| formula | space group | system | theory | remark | surface energy [J m-2] |
|---|---|---|---|---|---|
| Ge5Te7 | C2/m, No. 12 | (10-1) surface | r²SCAN+rVV10 | perhaps lowered by a distortion | 0.26 |
| LaCu3Ni4O12 | Im-3, No. 204 | (321) surface | r2SCAN meta-GGA | - | 1.47 |